[DD-PBE0 on HSE06 geometries] rutile SnO2 in P42/mnm, Pd on Sn's site, charge +1, spin 1/2, about C2v symmetry, nucleus: Sn with 6 O at 2.06 to 2.07 Å, 3.71 Å from the atom with the most spin, mean of 2 alike (remark: the isotropic part lacks core polarization): isotropic ¹¹⁹Sn hyperfine coupling a = 3.59 MHz, axial ¹¹⁹Sn hyperfine coupling b (A∥ = a + 2b) = -0.49 MHz